DFT results

m-zirconia, nearest-neighbor Cl(O)–Ca(Zr) pair, charge -2, spin 1/2, on the O site with 3 Zr at a mean 2.09 Å, about C1 symmetry, nucleus: Zr with 7 O at 2.06 to 2.29 Å, 5.56 Å from the atom with the most spin by r2SCAN on HSE06 geometries (remark: hardly checked against measurements for such a metal; the orbital term is left out, and may be large; the isotropic part lacks core polarization; in a test radical the isotropic part was over 25% off the all-electron value) -> axial hyperfine parameter b of ⁹¹Zr (defined by A∥ = a + 2b) 0.37 MHz